Simulation summary

Ga6AlSb7 (Imm2), at 3 GPa
functional: DFT (LDA)
average electron effective mass: 0.12 m₀

ordered AlP$_{0.5}$As$_{0.5}$ (P$\bar{4}$m2, tetragonal)
functional: DFT-PBE
remark: without LO-TO splitting
highest optical phonon frequency at Γ: 403 cm^-1

ordered Ga$_{0.5}$Al$_{0.5}$BN$_2$ (Cm, monoclinic)
functional: WC
remark: doubtful
average electron effective mass: 0.72 m₀

Li$_2$TaSbO$_6$ (R3, rhombohedral)
functional: DFT-PBEsol
lowest zone-center optical phonon frequency (negative if imaginary): 168.6 cm^-1
orientationally averaged electronic relative permittivity ε$_r$,∞: 4.634
static refractive index n(0) averaged over directions: 2.153
optical birefringence (extraordinary minus ordinary): 0.052

rutile TiO$_2$
functional: DFT-r2SCAN
remark: doubtful
average electron effective mass: 0.88 m₀
measured: TiO2 (anatase, I41/amd): electron mass 1 m_e (smallest effective mass, slightly oxygen-deficient)

NbAl5 (P6322), -0.8% uniaxial strain along [0001]
functional: DFT-PBE
strain averaged over the two transverse directions: 0.304 %

TaHf$_2$C$_3$ (Immm, orthorhombic)
functional: SCAN
remark: doubtful: it includes the strain energy of another functional's geometry
E$_f$: -1.0 eV per atom

Li$_2$NiCo$_3$O$_8$ (R3m, rhombohedral)
functional: DFT-PBE
near-Fermi-level density of states (DOS, window half-width ≈ 0.4 eV): 0.573 states/eV per atom
near-E$_F$ spin polarization: 19.31 %
maximum local spin moment: 1.507 Bohr magnetons

WCrSiN (Pmm2, orthorhombic)
functional: DFT (LDA)
magnetization M: 0.0 μB per atom

RuNi$_2$Ge (Fm$\bar{3}$m, cubic)
functional: MS2
volume per atom: 12 A^3/atom

Pb$_2$SnTiO$_6$ (I4mm, tetragonal)
functional: rSCAN
volume per atom: 13 A^3/atom

Sn$_2$MgO$_3$ (Cmm2, orthorhombic)
functional: SevenNet-0 (machine-learned potential)
volume per atom: 19 A^3/atom

TaWMoP3 (P3m1), +1.5% uniaxial strain along [0001]
functional: DFT (LDA)
remark: doubtful: the k-mesh, or the interpolation on it, may be too coarse
near-Fermi-level density of states (DOS, window half-width ≈ 0.2 eV): 0.437 states/eV per atom

MgZn5S6 (Pmm2)
functional: DFT-PBE
calculated direct band gap: 2.057 eV

ordered Hf$_{0.75}$Zr$_{0.25}$O$_2$ (P$\bar{4}$2m, tetragonal), under biaxial strain of -0.75% in the (001) plane
functional: DFT-r2SCAN
average electron effective mass: 0.97 m₀

Ni$_4$TiSnO$_8$ (F$\bar{4}$3m, cubic)
functional: DFT-PBEsol
remark: not the ground state
maximum local spin moment: 1.507 Bohr magnetons

Li$_3$Bi (P6$_3$/mmc, hexagonal), +0.8% uniaxial strain parallel to [11$\bar{2}$0]
functional: HSE06@PBE
calculated direct band gap: 1.518 eV

BeZnS$_2$ (R3m, rhombohedral)
functional: PBE+U
volume per atom: 17 A^3/atom

ordered GeS$_{1.5}$Te$_{0.5}$ (Ima2, orthorhombic)
functional: DFT-PBE
E$_f$: -0.1 eV per atom

wurtzite AlN (P63mc), +1.2% biaxial strain in the (0001) plane
functional: GW (G₀W₀@PBE)
calculated direct band gap: 5.688 eV
measured: unstrained AlN (wurtzite, P63mc): band gap 6.2 eV (298 K)

NaAgCl2 (P-3m1), -1.5% biaxial strain in the (0001) plane
functional: DFT (LDA)
volume per atom: 20 A^3/atom

ordered In$_{1.5}$Al$_{0.5}$O$_3$ (R3, rhombohedral), -0.8% uniaxial strain parallel to [0001]
functional: DFT-PBE
strain averaged over the two transverse directions: 0.182 %

FeNiP$_2$Br$_2$ (Pm, monoclinic)
functional: DFT-PBEsol
lattice constant a: 5.288 Å
cell parameter along the b axis: 3.383 Å
lattice constant c: 5.610 Å
ρ: 5.573 g/cc
average nearest-neighbor distance: 2.253 Å
conventional-cell β: 93.36 degrees

Ga$_2$AlAs$_2$Sb (P3m1, trigonal)
functional: SevenNet-0 (machine-learned potential)
E$_f$: -0.3 eV per atom